{"compound": "Mo₂Zr", "space_group": "#141", "system": "under -0.8% of biaxial strain in the (001) plane", "method": "DFT-PBEsol", "DOS near E_F (about ±0.4 eV) [states/eV per atom]": 0.628}